Computed values

Crystal	Space group	System	Theory	Remark	Result
Ag10In3SnSb2	Pm	neutral In vacancy (next to 12 Ag), 32-atom cell	r2SCAN	-	maximum host-atom displacement 2.614 Å
(0 1 0)-oriented ordered InP0.8Sb0.2 surface	Cm	8.5 Å thick film	HSE06	-	calculated band gap 1.80 eV
SbSeCl	-	S_Cl center in a sheet, 1 in every 12 substituted	r2SCAN	-	ΔE_sub 1.55 eV
TaIr	Pmma	Au substituting for Ir (site 1 of 2), 1 in 12	r2SCAN	-	N(E) within ~0.4 eV of EF 0.708 states/eV per atom
WMo2Co2	I4mm	(100) surface, 10.8 Å film	PBEsol	-	net magnetic moment μ 0.25 Bohr magnetons per atom
Al4Ni5Sc	P4/mmm	-	PBEsol	-	N(E) within ~0.4 eV of EF 0.496 states/eV per atom
(0 0 1)-oriented InLa2 surface	Pnma	19.5 Å thick film	HSE12	doubtful: it includes the strain energy of another functional's geometry	surface energy per unit area 0.94 J m⁻²
Sn7Co3	Im-3m	neutral Va_Sn center (7-fold site), supercell of 40 atoms, under cobalt-rich conditions	HSE06	doubtful: it includes the strain energy of another functional's geometry	formation energy E_f 0.11 eV